| Crystal | Space group | Method | Optical dielectric constant | RI | Optical anisotropy Δn | Below-gap reflectance | Optical polarizability [Å³ per formula unit] |
|---|---|---|---|---|---|---|---|
| InScTeO₆ | P3̄1c, no. 163 | HSE06 | 3.88 | 1.97 | 0.126 | 0.107 | 12.7 |